First-principles data

We ran PBEsol on neutral Hg on the Cd site (Hg_Cd) (site 2 of 4) in orthorhombic Cd4HgSe2Te3 [Imm2] (30-atom supercell) and found that its calculated energy gap between occupied and unoccupied states is 0.024 eV.

When Bi substituting for Te (Bi_Te) (6-fold site) in trigonal Sn2GeSeTe2 [P3m1] (site fraction 1/8) is calculated with SCAN, the calculated energy gap between occupied and unoccupied states is 0.000 eV.